amorphous Ge₀.₆Zn₀.₄O₁.₆ by r2SCAN with HSE06's shift (remark: a learned potential made the glass) -> index of refraction at 633 nm 1.816
amorphous In₀.₇₄Ge₀.₁₃Sn₀.₁₃O₁.₆₃ by r2SCAN with HSE06's shift (remark: a learned potential made the glass) -> index of refraction at 633 nm 2.103
amorphous Si60Zn40 oxide by r2SCAN with HSE06's shift (remark: a learned potential made the glass) -> index of refraction at 633 nm 1.594
amorphous Ga30Zn29Sn24Si17 oxide by r2SCAN with HSE06's shift (remark: a learned potential made the glass) -> index of refraction at 633 nm 1.886
amorphous BCNH (atomic ratio B:C:N:H = 10:56:8:26, 2.918 g/cm3) by r2SCAN with HSE06's shift (remark: a learned potential made the glass; this method failed a lab check: refractive index) -> index of refraction at 633 nm 2.422
amorphous Sn₀.₅₂Ga₀.₂₃In₀.₁₉Zr₀.₀₆O₁.₇₉ by r2SCAN with HSE06's shift (remark: a learned potential made the glass) -> index of refraction at 633 nm 2.050
amorphous Ga47In30Hf14Sn9 oxide by r2SCAN with HSE06's shift (remark: a learned potential made the glass) -> index of refraction at 633 nm 2.003
amorphous SiH (atomic ratio Si:H = 63:37, 2.088 g/cm3) by r2SCAN with HSE06's shift (remark: a learned potential made the glass; this method failed a lab check: refractive index) -> index of refraction at 633 nm 3.445
amorphous InSnGaOx (In:Sn:Ga = 69:19:12) by r2SCAN with HSE06's shift (remark: a learned potential made the glass) -> index of refraction at 633 nm 2.090
amorphous GaInSnOx (Ga:In:Sn = 50:27:23) by r2SCAN with HSE06's shift (remark: a learned potential made the glass) -> index of refraction at 633 nm 2.013
amorphous GaInSnOx (Ga:In:Sn = 36:33:31) by r2SCAN with HSE06's shift (remark: a learned potential made the glass) -> index of refraction at 633 nm 2.031
amorphous Al₀.₇₅Mg₀.₁₉La₀.₀₆O₁.₄₁ by r2SCAN with HSE06's shift (remark: a learned potential made the glass) -> index of refraction at 633 nm 1.693